| Crystal | Space group | System | Functional | Remark | Result |
|---|---|---|---|---|---|
| low-density amorphous InGaZnO₄ (5.24 g/cm³) | - | O atom (neighbours Ga at 1.87 Å (which has 4 O), Ga at 1.88 Å (4 O), Zn at 1.99 Å (4 O); 3.12 Å from the defect) at interstitial H (charge -1; as H on metal; nearest metals Ga at 1.5 Å, Zn at 2.7 Å, Ga at 2.8 Å, Ga at 3.0 Å and In at 3.0 Å) | r²SCAN | such values missed their lab check; a learned potential made the glass; usually not the lowest form at this charge | C_Q(¹⁷O) 4.37 MHz; quadrupolar asymmetry parameter ηQ 0.61 |
| orthorhombic PtSi | Pnma | - | TASK | not checked against measurements; the lattice has imaginary phonons at 295 K in one or more functionals | ballistic-limit conductance per cross-sectional area, current crossing the (111) plane 0.461 ×10¹⁵ S/m²; mean ballistic G/A, averaged over all planes 0.457 ×10¹⁵ S/m² |
| gas-phase dissociation Ge(CH2Ph)Cl3⁺ → GeCl3⁺ + CH2Ph | - | - | ωB97M-V//ωB97X-D3(BJ) | not checked against measurements | 0 K dissociation energy 2.62 eV |
| monoclinic HfO₂ | P2₁/c | substitutional As impurity at the Hf site, net spin 0 μB at charge +1 and 1 μB at charge 0 | HISS | one charge is never the lowest (negative U); from an extrapolated curve; such barriers missed their lab check, and real ones can be far lower | classical electron capture barrier at charge +1 from the configuration coordinate diagram 0.10 eV |
| adsorbed SiClOCH(CH₂N(CH₃)₂)(CH₃) on δ-Ni₂Si(100) (Ni termination, lattice parameters b < a < c) | - | - | rev-vdW-DF2 | - | adsorbate net charge from Bader charge analysis 0.27 e; adsorbate-induced work function change, one adsorbate per 1.05 nm² -0.62 eV; ω_max of the adsorbate (harmonic) 3054 cm^-1 |
| loss of a C atom from CCHCHCHCHC* to the Ir(111) surface, leaving CHCHCHCHC* + C* | - | - | harmonic transition-state theory on optB88-vdW//rev-vdW-DF2 | the same calculation in rev-vdW-DF2 missed its lab check on barriers | log10 kf(200 °C) in s⁻¹ -4.6; log10 kf(300 °C) in s⁻¹ -1.2; log10 kf(400 °C) in s⁻¹ 1.1; log10 of the backward rate constant in site⁻¹ s⁻¹ at 300 °C and unit coverages -0.5 |
| Ru(101̄1) with adsorbed BH₃ | - | - | optB88-vdW//rev-vdW-DF2 | the same calculation in rev-vdW-DF2 missed its lab check on binding energies | free energy of adsorption with harmonic vibrational contributions at 200 °C and 10 Pa -1.62 eV; free energy of adsorption with harmonic vibrational contributions at 300 °C and 10 Pa -1.37 eV; free energy of adsorption with harmonic vibrational contributions at 400 °C and 10 Pa -1.12 eV |
| the reactant complex of the gas-phase oxidative addition Ru(CO)4 + SiH2Cl2 → Ru(SiH2Cl)Cl(CO)4 | - | singlet | ωB97X-D3(BJ) | - | relative entropy at 298 K and 1 bar (vs. separated reactants) -161.3 J/(mol K); net Hirshfeld charge on the first reactant moiety -0.10 e |
| interstitial H in amorphous Ga-Zn oxide (Ga:Zn = 2:1) | - | 168-atom sample no. 3 | HSE06 (relaxed in HSE06) + transition-state theory with r²SCAN prefactors | a learned potential made the glass; the activation energy is too high, to judge by measurements | Ea of defect diffusion in charge state +1, 100–400 °C 1.28 eV; lg(D0 / cm² s⁻¹), charge state +1, Arrhenius fit over 100–400 °C -1.7 |
| He/h-BN (one atom on a pristine free-standing monolayer) | - | - | transition-state theory on RPBE-D3(0) on r²SCAN+rVV10 geometries | not checked against measurements; rough, by a factor of ten or more; no tunnelling | common logarithm of the passage rate in s⁻¹ through one opening from gas at 1 bar and 25 °C -150.8; common logarithm of the passage rate in s⁻¹ through one opening from gas at 1 bar and 400 °C -63.2 |
| fluorinated wurtzite ZnO(10-10), with 11.9 F per nm² | - | reaction Zn* + 2 F* + 2 iPrOH(g) → Zn vacancy + Zn(OiPr)2(g) + 2 HF(g) at a top Zn atom (originally bonded to 4 F and 1 O), 1.34 nm² cell | ωB97M-V//r²SCAN+rVV10 | r2SCAN+rVV10 missed its lab check on which materials etch; the surface is metastable, as it has a lower form | total reaction energy per atom removed 3.35 eV |
| dehydrated amorphous SiO₂ with 1.4 free OH groups per nm² and strained, exposed Si atoms | - | reaction aniline → NHPh* + H* (by N-H scission, opening one of the surface's Si-O bonds), 1.45 nm² cell | HSE06-D3(BJ)//r²SCAN+rVV10 | r2SCAN+rVV10 missed its lab check on barriers; one patch of a glass that a learned potential made; the slab has a lower form | ΔE‡ (from the adsorbed state) 0.68 eV; saddle-point energy relative to the isolated reactants -1.17 eV |
| amorphous phase of In-Ga-Zn-O with 5:1:3 cation stoichiometry | - | In atom (bonded to 5 O at 2.05 to 2.32 Å), defect-free, quenched sample 1 | LAK on r²SCAN geometries | such values missed their lab check, which had only other elements; a learned potential made the glass | ¹¹⁵In nuclear quadrupole coupling constant (C_Q) 309 MHz |
| SiFI₂* → SiFI* + I* on the Si-terminated tetragonal MoSi₂(112) surface | - | - | optB88-vdW//rev-vdW-DF2 | the same calculation in rev-vdW-DF2 missed its lab check | activation energy from the adsorbed reactant 0.03 eV |
| 6-coordinate surface site on α-AlF₃(011̄2) | - | ligand transfer F* + CCl4 → Cl* + CFCl3, which hands Cl to a top Al atom (originally bonded to 6 F), 1.92 nm² cell | transition-state theory on ωB97M-V//r²SCAN+rVV10 | r2SCAN+rVV10 missed its lab check on barriers; a higher saddle may lie on the way; the barrier may be largely the molecule's release from another site; the saddle may be that of another motion | log10 of the rate in s⁻¹ at which a free site reacts over the barrier with the gas at 1 Torr, 150 °C -1.3; log10 of the rate in s⁻¹ at which a free site reacts over the barrier with the gas at 1 Torr, 250 °C -0.7; log10 of the rate in s⁻¹ at which a free site reacts over the barrier with the gas at 1 Torr, 350 °C -0.3; log10 of the surface reaction rate constant in s⁻¹ at 150 °C, from the adsorbed state 3.5; log10 of the surface reaction rate constant in s⁻¹ at 250 °C, from the adsorbed state 5.2; log10 of the surface reaction rate constant in s⁻¹ at 350 °C, from the adsorbed state 6.5 |
| pristine (100) face of TiN | - | ordered monolayer of the phosphonic acid C4H11O3P (R-PO(OH)2 → RPO3* + H2, R = butyl), 3.74 molecules per nm², 1 per cell | optB88-vdW on rev-vdW-DF2 geometries | not checked against measurements; noisy by about 0.05 eV | bare-surface work function Φ0 3.20 eV |
| gaseous IrS3 | - | name: iridium trisulfide | ωB97M-V//ωB97X-D3(BJ) | spin-contaminated | multiplicity of the most stable spin state 2 |
| the reaction Ta(CH3NCH2)* → Ta* + CH3NCH2* on Al-terminated Al3Ta(110) | - | - | rev-vdW-DF2 | this method puts whole depositions too far uphill | surface reaction energy ΔE, each adsorbate in its own cell 1.10 eV |
| gas-phase reaction HfCl4 + cyclo[OSiH2OSiH2OSiH2] → Hf(OSiH2OSiH2OSiH2Cl)Cl3 | - | second reactant: a molecular model of a siloxane ring of three Si; surface modeled: silica | ωB97X-D3(BJ) | the new group bends back onto the metal, which a surface may not allow | Hirshfeld partial charge on Hf in the reaction product 0.69 e; Hirshfeld partial charge on Si at the reaction center of the product 0.40 e |
| P–Hf pair (neutral atoms, isolated) | - | lowest electronic state found, relative to the separate atoms | scalar-relativistic CCSD(T) | not checked against measurements; lacks spin-orbit coupling, which matters here | pair potential V(r) at r = 0.9 Å 191.9 eV; pair potential V(r) at r = 1 Å 121.2 eV; pair potential V(r) at r = 1.1 Å 76.87 eV; pair potential V(r) at r = 1.4 Å 19.83 eV; pair potential V(r) at r = 1.5 Å 11.83 eV; pair potential V(r) at r = 1.6 Å 6.324 eV |
| the gas-phase ion-pair formation e⁻ + CH2FCF3 → CH2FCF2⁺ + F⁻ + e⁻ | - | parent molecule: 1,1,1,2-tetrafluoroethane | r²SCAN-D4//ωB97X-D3(BJ) | not checked against measurements | thermodynamic threshold energy at 0 K 10.27 eV |
| isolated slab with 2 metal-atom layers built from bulk P21/c ZrO₂ in the (001) orientation | - | with 2 H2O taken up on each face per 27 Å² cell | r²SCAN on r²SCAN+rVV10 geometries | the same calculation in r2SCAN+rVV10 missed its lab check | γ_surf (mean of both faces, relative to the crystal and free H2O at 0 K) -0.1 J/m^2; average adsorption energy E_ads per H₂O molecule, referenced to the clean slab (negative if favourable) -1.592 eV |
| NbP | I41md | free-standing 1.25 nm diameter [110] nanowire, 36 atoms per repeat, as Nb18P18 | RPBE on rescaled r²SCAN geometries | not checked against measurements; partly reconstructed from the ideal cut | E − E_bulk per atom at 0 K 0.590 eV atom⁻¹; energy relative to bulk, normalised to the nominal surface area (T = 0 K) 1.82 J/m^2 |
| *Mo(CH₂CCH₂) → *Mo + *CH₂CCH₂ on Mo(321) | - | - | optB88-vdW//rev-vdW-DF2 | the same calculation in rev-vdW-DF2 missed its lab check | activation energy from the adsorbed reactant 0.76 eV |